Cd2WGeO6 in R3
functional: PET-OMat-S (machine-learned potential)
remark: without LO-TO splitting
highest Γ-point phonon frequency: 779 cm⁻¹